DFT results

antifluorite Mg2Si by DFT (r2SCAN) => bulk modulus 58 GPa; vs experiment: bulk modulus = 55 GPa
Tm2PdPtSb2 (P-4m2), 1 + 1 superlattice by MACE-MPA-0 (machine-learned potential) => bulk modulus 102 GPa
ordered Fe3Si0.5Ge0.5 (Pm-3), 1:1 superlattice by DFT-PBEsol => bulk modulus 182 GPa
SrCaGe2N2 (P21/m), 2:2 superlattice by MACE-MPA-0 (machine-learned potential) => bulk modulus 63 GPa